Calculated properties

crystal & symmetry & method & formation energy per atom [eV per atom] \\
\hline
tin carbide Sn$_{7}$C & P$\bar{4}$3m & vdW-DF-cx & 0.4 \\
As$_{5}$Bi$_{3}$Te$_{6}$ & Pm & r2SCAN meta-GGA & 0.0 \\